First-principles data

Task: estimate the PET-MAD-S 1.6 (machine-learned potential) result for Pb2SiGe3 in Cm, no. 8.
Answer: lowest Γ-point phonon frequency excluding acoustic modes (imaginary reported as negative) 41.99 cm⁻¹

Q: What does MACE-MPA-0 (machine-learned potential) give for NiIn2 in Fm-3m, no. 225?
A: The max. Γ phonon freq. (computed cell) is 172.9 cm⁻¹.

Task: estimate the r²SCAN+rVV10 result for Na2NiZnO4 in P2/m (-2.4% uniaxial strain along [100]).
Answer: theoretical band-gap energy 0.00 eV

Q: What does PET-OMat-S (machine-learned potential) give for ScHfRu2 in Immm?
A: The max. Γ phonon freq. (computed cell) is 263.1 cm⁻¹.